Simulation summary

crystal & space group & case & functional & remark & result \\
\hline
cubic Ru$_{10}$Ir$_{17}$ & F$\bar{4}$3m & - & DFT-PBEsol & - & shear modulus 245 GPa; Young's modulus 603 GPa \\
rhombohedral Mo$_{3}$NiGe$_{4}$ & R3 & (3$\bar{1}$$\bar{2}$1)-oriented surface, ISPIN = 1 & DFT-PBEsol & - & surface energy 1.8 J/m² \\
hexagonal ThCo$_{4}$B & P6/mmm & - & DFT-r2SCAN & the magnetic order is undecided & largest atomic moment 1.85 μB; magnetisation 0.52 T; size of the spin polarisation at Fermi level 36 % \\
tetragonal Ca$_{3}$Pt$_{2}$ & P4/mbm & (301)-oriented surface & DFT-r2SCAN & - & surface energy 0.9 J/m² \\